Computed values

| Formula | Space group | System | Functional | Result |
|---|---|---|---|---|
| Ga3As2Sb | Cm | +1.6% uniaxial strain along [001] | DFT (PBE) | cell length a 21.76 angstrom; lattice parameter b 4.173 angstrom; lattice parameter c 7.367 angstrom; mass density 5.082 g/cm^3; mean nearest-neighbor separation 2.533 angstrom; shortest center-to-vertex distance in the Ga coordination polyhedron 2.478 angstrom |
| CaHfNi2C2 | P-4m2 | -2% biaxial strain in the (001) plane | DFT-LDA | cell length a 3.458 angstrom; lattice parameter c 6.639 angstrom; mass density 7.531 g/cm^3; mean nearest-neighbor separation 1.954 angstrom; shortest center-to-vertex distance in the C coordination polyhedron 1.731 angstrom; maximum first-shell bond length around carbon 1.731 angstrom |
| FePtPdNi | Pmm2 | - | DFT (PBE) | cell length a 3.763 angstrom; lattice parameter b 3.810 angstrom; lattice parameter c 11.43 angstrom; mass density 12.64 g/cm^3; mean nearest-neighbor separation 2.639 angstrom |
| In3Ga2P4As | R3m | - | DFT (PBE) | cell length a 4.119 angstrom; lattice parameter c 50.52 angstrom; mass density 4.582 g/cm^3; mean nearest-neighbor separation 2.471 angstrom |
| Cd2SSe | P3m1 | +1.5% uniaxial strain along [0001] | DFT (PBEsol) | cell length a 4.183 angstrom; lattice parameter c 6.969 angstrom; mass density 5.280 g/cm^3; mean nearest-neighbor separation 2.553 angstrom; shortest center-to-vertex distance in the Cd coordination polyhedron 2.529 angstrom; maximum first-shell bond length around cadmium 2.645 angstrom |
| Sr2HfZrO6 | Fm-3m | - | DFT (PBEsol) | cell length a 8.230 angstrom; mass density 6.447 g/cm^3; mean nearest-neighbor separation 2.222 angstrom |
| CdHg2Te3 | Imm2 | -2.4% biaxial strain in the (001) plane | DFT (PBEsol) | cell length a 4.500 angstrom; lattice parameter b 13.48 angstrom; lattice parameter c 6.712 angstrom; mass density 7.312 g/cm^3; mean nearest-neighbor separation 2.802 angstrom; shortest center-to-vertex distance in the Cd coordination polyhedron 2.799 angstrom |
| Hg6SSe2Te3 | P3m1 | - | r2SCAN meta-GGA | cell length a 4.488 angstrom; lattice parameter c 21.99 angstrom; mass density 7.691 g/cm^3; mean nearest-neighbor separation 2.708 angstrom |
| Sn2Ge2SSe3 | Pm | +1.6% biaxial strain in the (001) plane | rev-vdW-DF2 | cell length a 4.535 angstrom; lattice parameter b 4.048 angstrom; lattice parameter c 11.06 angstrom; mass density 5.328 g/cm^3; mean nearest-neighbor separation 2.642 angstrom; shortest center-to-vertex distance in the S coordination polyhedron 2.421 angstrom |
| TiNb4CN4 | C2/m | - | r2SCAN meta-GGA | cell length a 10.34 angstrom; lattice parameter b 3.099 angstrom; lattice parameter c 7.637 angstrom; mass density 7.614 g/cm^3; mean nearest-neighbor separation 2.155 angstrom; conventional unit-cell parameter β 119.7 degrees |
| Sr2PtTeO6 | I4/m | at 2 GPa | DFT (PBE) | cell length a 5.730 angstrom; lattice parameter c 8.344 angstrom; mass density 7.201 g/cm^3; mean nearest-neighbor separation 2.177 angstrom; shortest center-to-vertex distance in the Sr coordination polyhedron 2.610 angstrom; maximum first-shell bond length around strontium 2.865 angstrom |
| MgZn5O6 | Cm | - | DFT (PBEsol) | cell length a 11.82 angstrom; lattice parameter b 3.249 angstrom; lattice parameter c 7.653 angstrom; mass density 5.219 g/cm^3; mean nearest-neighbor separation 1.970 angstrom; conventional unit-cell parameter β 104.6 degrees |